Computed values

crystal, system, functional, remark, "change in formation energy at a hydrostatic volume change of -1.5% (charge -1, Fermi level at the valence band top) [meV]", "change in formation energy at a hydrostatic volume change of +1.5% (charge -1, Fermi level at the valence band top) [meV]", "change in formation energy at -2% biaxial strain in the (001) plane (charge -1, Fermi level at the valence band top) [meV]", "change in formation energy at +2% biaxial strain in the (001) plane (charge -1, Fermi level at the valence band top) [meV]", "change in formation energy at -1% strain under uniaxial stress along [100] (charge -1, Fermi level at the valence band top) [meV]", "change in formation energy at +1% strain under uniaxial stress along [100] (charge -1, Fermi level at the valence band top) [meV]"
monoclinic HfO2, "Lu at the Hf position paired with Nb at the Hf position (LuHf–NbHf), energetically preferred configuration in each charge state", HSE06, the supercell may bias an open shell's anisotropy; not checked against measurements, 78, -65, 199, -176, 61, -62